With PBEsol + a Boltzmann size-effect model, we obtain for Au2Ca [Imma] (orientation-averaged, single crystal, diffuse surface scattering (p = 0)) (remark: not checked against measurements; its bulk resistivity comes from a calculation that missed its lab check) a square-wire resistivity at 295 K and 5 nm linewidth of 44.2 μΩ-cm, a square-wire resistivity at 295 K and 10 nm linewidth of 27.7 μΩ-cm, a square-wire resistivity at 295 K and 20 nm linewidth of 19.3 μΩ-cm and a square-wire resistivity at 295 K and 50 nm linewidth of 14.3 μΩ-cm.
With r²SCAN + a Boltzmann size-effect model, we obtain for Pd3Be [Cmcm] ((100) top surface, current in that plane and perpendicular to [001], single crystal with fully diffuse surfaces) (remark: not checked against measurements; its bulk resistivity comes from a calculation that missed its lab check) a square-wire resistivity at 295 K and 5 nm linewidth of 33.9 μΩ-cm, a square-wire resistivity at 295 K and 10 nm linewidth of 19.4 μΩ-cm and a square-wire resistivity at 295 K and 20 nm linewidth of 12.2 μΩ-cm.
With PBEsol + a Boltzmann size-effect model, we obtain for C14 YOs2 [P63/mmc] ((10-10) top surface, current in that plane and perpendicular to [-12-10], single crystal with fully diffuse surfaces) (remark: not checked against measurements; its bulk resistivity comes from a calculation that missed its lab check; the phonons aren't converged; the lattice has imaginary phonons at 295 K in one or more functionals; the mean free path is too short for Boltzmann transport to be reliable) a square-wire resistivity at 295 K and 5 nm linewidth of 55.6 μΩ-cm, a square-wire resistivity at 295 K and 10 nm linewidth of 51.6 μΩ-cm and a square-wire resistivity at 295 K and 20 nm linewidth of 49.7 μΩ-cm.
With RPBE + a Boltzmann size-effect model, we obtain for RuTiP [P-62m] (orientation-averaged, single crystal, diffuse surface scattering (p = 0)) (remark: not checked against measurements; its bulk resistivity comes from a calculation that missed its lab check; the phonons aren't converged; the lattice has imaginary phonons at 295 K in one or more functionals; the mean free path is too short for Boltzmann transport to be reliable) a square-wire resistivity at 295 K and 5 nm linewidth of 646 μΩ-cm, a square-wire resistivity at 295 K and 10 nm linewidth of 622 μΩ-cm, a square-wire resistivity at 295 K and 20 nm linewidth of 610 μΩ-cm and a square-wire resistivity at 295 K and 50 nm linewidth of 603 μΩ-cm.
Calculations on CoYSi2 [Cmcm] ((001) surface orientation, in-plane transport direction orthogonal to [100], no grain boundaries, purely diffuse surface scattering) with r²SCAN + a Boltzmann size-effect model (remark: not checked against measurements; its bulk resistivity comes from a calculation that missed its lab check) yield a square-wire resistivity at 295 K and 5 nm linewidth of 160 μΩ-cm, a square-wire resistivity at 295 K and 10 nm linewidth of 115 μΩ-cm and a square-wire resistivity at 295 K and 20 nm linewidth of 93.3 μΩ-cm.
Calculations on IrTa [Pmma] ((100) surface orientation, in-plane transport direction orthogonal to [010], no grain boundaries, purely diffuse surface scattering) with PBEsol + a Boltzmann size-effect model (remark: not checked against measurements; its bulk resistivity comes from a calculation that missed its lab check; the lattice has imaginary phonons at 295 K in one or more functionals) yield a square-wire resistivity at 295 K and 5 nm linewidth of 39.1 μΩ-cm, a square-wire resistivity at 295 K and 10 nm linewidth of 32.3 μΩ-cm and a square-wire resistivity at 295 K and 20 nm linewidth of 29.0 μΩ-cm.